DFT results

According to HSE06 on r2SCAN+rVV10 geometries, a free-standing (010) film of 4 cation layers cut from non-polar orthorhombic (Pbcn) Hf0.5Zr0.5O2 (indexed on a 4.9 × 5.7 × 5.2 Å cell, Hf and Zr in alternate planes, bare) (remark: this method missed its lab check; the k-mesh can miss a band edge) has an IP (bulk VBM, higher-vacuum-level side) of 8.72 eV and an ionization energy from the bulk VBM at the surface with the lower vacuum level of 8.55 eV. At the ωB97M-V//r2SCAN+rVV10 level, the reaction Zn(CH3)2(g) → ZnCH3* + CH3* (dissociative adsorption; ZnCH3 goes to the As atom and CH3 to the Ga atom) at two top atoms that surface each other across a trough (bare Ga and bare As) on clean GaAs(110) (1.35 nm² cell) (remark: r2SCAN+rVV10 missed its lab check on barriers) shows an energy barrier measured from the adsorbed state of 0.10 eV, an apparent barrier referenced to separated reactants of -0.58 eV, an energy barrier of the reverse step of 0.30 eV and an effective energy barrier (largest climb from any state to any later state on the path) of 0.10 eV. At the r2SCAN-D4//ωB97X-D3(BJ) level, gaseous SF4 (name: sulfur tetrafluoride) (remark: not checked against measurements) shows an ionisation energy (vertical) of 12.35 eV and a VDE of the anion of 3.89 eV. At the rev-vdW-DF2 level, RhCp(CO)2 adsorbed on Rh(111) precovered with 5.7 NH per nm² (1.57 nm² cell) (remark: this method missed its lab check on clean surfaces; it may split as it lands) shows a ΔΔE_ads vs. clean surface (positive = weaker binding) of 0.72 eV. According to harmonic transition-state theory on r2SCAN+rVV10//rev-vdW-DF2, the elementary step CHNH* + * → CH* + NH* on Al-terminated RuAl(100) (remark: the same calculation in rev-vdW-DF2 missed its lab check on barriers) has a log10 of the forward rate constant in s⁻¹ at 200 °C of 0.2, a log10 of the forward rate constant in s⁻¹ at 300 °C of 2.5, a log10 of the forward rate constant in s⁻¹ at 400 °C of 4.1 and a lg(k_rev/s⁻¹) at 300 °C, site-normalised, unit coverages of 4.8. According to ωB97M-V//ωB97X-D3(BJ), the pre-reaction complex in the gas-phase reaction of HfI₄ with Si(OH)(CH₃)(OSiH₃)₂ to give Hf(OSi(CH₃)(OSiH₃)₂)I3 and HI (singlet; second reactant: a molecular model of a silanol beside a methyl; surface modeled: a low-k organosilicate) (remark: not checked against measurements) has a H − H(separated reactants) at 298 K of -80.9 kJ mol⁻¹. According to r2SCAN+rVV10//rev-vdW-DF2, N(CH₃)₂/Al₃Sc(111), Al/Sc-terminated surface (lateral cell area: 1.16 nm²) (remark: not checked against measurements; the surface itself rearranges; at best metastable in rev-vdW-DF2; may be far too high, as forms that rebuild the surface were set aside) has a Ē_f per adsorbate (θ = 6.9 nm⁻², zero of energy: CH₄(g), NH₃(g), H₂(g)) of 2.07 eV. According to r2SCAN meta-GGA, interstitial manganese (Mnᵢ) diffusion in baddeleyite-type HfO₂ (path: the lowest for long-range travel within one plane, charge +3) (remark: not checked against measurements) has an activation barrier for hopping of 3.00 eV. According to HSE06 ΔSCF on r2SCAN geometries, an In atom (neighbours O at 2.08, 2.11, 2.13, 2.16 and 2.18 Å; nearest metal Zn at 3.06 Å) in amorphous InGaZnO4 (cooled at 270 K/ps) (defect-free, quenched sample 4) (remark: not checked against measurements; a learned potential made the glass) has an indium 3d core-level binding energy minus its mean value in the film without defects of 0.20 eV. At the transition-state theory on rev-vdW-DF2//r2SCAN+rVV10 level, the reaction [C4H11N]* + MoCl5 → [C4H11N]·MoCl5 at a full inhibitor layer of butylamine (bound by BuNH2 → C4H11N*; 1.7 per nm²), less one molecule per cell, on amorphous Si₃N₄ with 4.3 NH₂ and 4.3 NH per 100 Å² of surface (1.16 nm² slab cell, gas phase at 10 Pa) (remark: not checked against measurements; its edge-sharing tetrahedra may be unusually reactive; one patch of a glass that a learned potential made; the slab has a lower form; with estimated vibrations) shows a log10(r_net / s⁻¹) per site at 250 °C, competing reactions neglected of -7.4, a log10(r_net / s⁻¹) per site at 400 °C, competing reactions neglected of -5.1 and a log10(r_net / s⁻¹) per site at 550 °C, competing reactions neglected of -4.5. According to r2SCAN meta-GGA, an O atom (bonded to 3 In and 1 Ga; 2.44 Å from the defect) at an O vacancy (charge 0; the missing O was bonded to 3 In and 1 Ga; nearest metals In at 1.7 Å, In at 2.0 Å, Ga at 2.2 Å, In at 2.7 Å and Ga at 3.3 Å) in amorphous In-Ga mixed oxide with a molar In-to-Ga ratio of 2:1 (remark: such values missed their lab check; a learned potential made the glass; includes a lasting rearrangement of the glass) has a ¹⁷O C_Q of -3.09 MHz and a quadrupolar asymmetry parameter ηQ of 0.88. At the r2SCAN+rVV10 level, the reaction O-[C8H11O2Si]* + HfCp(NMe2)3 → O-Hf(C5H5)(NMe2)2* + [C8H11O2Si]NMe2 (HfCp(NMe2)3 = (cyclopentadienyl)tris(dimethylamido)hafnium) at a full inhibitor layer of trimethoxy(phenyl)silane (bound by SiPh(OMe)3 + H* → SiC8H11O2* + CH4O; 2.1 per nm²) on a-SiO₂ with an OH site density of 4.1 sites/nm² (slab cell with a surface area of 1.45 nm²) (remark: one patch of a glass that a learned potential made; the slab has a lower form) shows a transition-state Bader charge of the reacting O atom of -1.67 e, a transition-state Bader charge of the reacting Si atom of 3.20 e, a transition-state Bader charge of the reacting Hf atom of 2.34 e and a transition-state Bader charge of the reacting N atom of -1.23 e. According to rev-vdW-DF2, CH3C(CH3)N adsorbed on N/Ti-terminated TiN(100) has a q_Bader(ads) of -0.52 e, an adsorption-induced work function shift Δφ for a surface area of 1.07 nm² per adsorbate of -0.21 eV and an ω_max of the adsorbate (harmonic) of 3040 1/cm. At the DFT (PBEsol) level, wz-GaN with a cation-site Er concentration of 41.7% (no applied stress, one quasirandom Ga₂₈Er₂₀N₄₈ supercell, single-domain homogeneous reversal by way of the h-BN-type structure) (remark: the same calculation in r2SCAN+rVV10 missed its lab check; real films switch at far lower fields) shows a homogeneous-switching coercive field from the path's steepest slope, forward of 15.9 MV/cm and a backward-switching intrinsic Ec, from the steepest gradient of the energy–polarization path of 18.1 MV/cm. According to rev-vdW-DF2, CH₃C(CH₃)NC(CH₃)N adsorbed on the Al/Ni termination of NiAl(110) (remark: this method missed its lab check) has a formation energy relative to CH₄(g), NH₃(g) and H₂(g) of 4.41 eV. At the transition-state theory on rev-vdW-DF2//r2SCAN+rVV10 level, MoCl5 adsorbed on a full inhibitor layer of iodoethane (bound by EtI + H* → C2H5* + HI; 4.5 per nm²), less one molecule per cell, on amorphous Al2O3 with 7.2 OH per nm² (1.11 nm² cell, gas at 10 Pa) (remark: not checked against measurements; a better pose may have been missed; one patch of a glass that a learned potential made; the slab has a lower form; with estimated vibrations) shows a log10(equilibrium coverage) of the molecularly adsorbed species at 400 °C, as a fraction of sites and with reactions neglected of -8.9. According to r2SCAN + Landauer transport, two CsCl-type IrAl(110) electrodes joined by 7.9 N atoms per nm² (stack order bottom → top, close-packed rows ∥) (remark: this method missed its lab check on sharp joins of pure metals; an idealized interface; a lower structure may exist) has a resistance-area product of 7.68 fΩ m², an average reflection probability R of 70.3 % and a Landauer conductance per unit area of 0.09155 ×10¹⁵ S/m². According to a mean-field microkinetic model on RPBE//rev-vdW-DF2 (worse than guessing on published processes), thermal ALD of NbSi2 on Si-terminated NbSi2(10-12) from Nb(CH3O)5, then SiH2I2 (doses: 10 Pa for 2 s then 100 Pa for 10 s, with 5 s purges) (remark: this model missed its lab check; growth from the precursor alone may be false; the model has no sink for the precursor's carbon, so any that stays limits growth; some by-products' volatility is assumed; saturation is unsure, as dense layers rebuild the surface; no growth of NbSi2; that may be false, as this functional puts deposition too far uphill) has a net Nb growth per cycle at 400 °C of 0.00 atoms/nm² and a net Si growth per cycle at 400 °C of 0.00 atoms/nm². At the r2SCAN meta-GGA level, LuCu2 in Imma (r2SCAN structure, axes a < b < c) shows a vF (Fermi-surface average) of 6.01 ×10⁵ m/s. At the ωB97M-V with measured sublimation enthalpies level, the Mo deposition reaction MoOCl₃(g) + 3/2 CH₃OH(g) → Mo(s) + 3/2 HCHO(g) + 1/2 O₂(g) + 3 HCl(g) (remark: this method missed its lab check) shows a reaction enthalpy at 298 K of 3.07 eV. At the r2SCAN-D4/SMD//B3LYP-D4 level, the oxidation of the Ge–Ge bond in the Ge model cluster GeH₂(GeH₃)-GeH₃ by aqueous H₂SO₅ (concerted oxidation pathway, 3 extra explicit waters, 1 mol L⁻¹ pre-associated etchant) (remark: this method missed its lab check; the change with temperature is unreliable; B3LYP-D4 and ωB97M-V disagree, so the saddle may be misplaced; ωB97M-V's barriers for Ge and SiGe are far above those from measured etch rates) shows a common logarithm of the transition-state theory (TST) rate per bond per second with 1 molar pre-associated etchant at 80 °C of -1.2 and a common logarithm of the transition-state theory (TST) rate per bond per second with 1 molar pre-associated etchant at 130 °C of -0.5. At the r2SCAN-D4//ωB97X-D3(BJ) level, an intermediate of the gas-phase oxidative addition RuH2(PF3)3 + H2 → RuH4(PF3)3 (singlet, with both the old and the new bonds) (remark: not checked against measurements) shows a H − H(separated reactants) at 298 K of -90.4 kJ mol⁻¹. At the scalar-relativistic LDA level, an isolated neutral K–Ta atom pair (lowest potential curve found, separated-atom asymptote set to zero) (remark: not checked against measurements; lacks spin-orbit coupling, which matters here) shows a V(r = 1 Å) of 139.7 eV, a V(r = 1.1 Å) of 90.60 eV, a V(r = 1.2 Å) of 59.66 eV, a V(r = 1.3 Å) of 39.32 eV, a V(r = 1.4 Å) of 25.88 eV and a V(r = 1.5 Å) of 16.91 eV. At the rev-vdW-DF2 level, RuH(PF3)4 adsorbed on Ru(0001) (remark: a bond is so stretched that an adsorbate may be little more than its pieces; some starts fell apart, so it may be short-lived) shows a q_Bader(ads) of -0.89 e, an adsorption-induced work function shift Δφ for a surface area of 1.59 nm² per adsorbate of 0.36 eV and an ω_max of the adsorbate (harmonic) of 914 1/cm.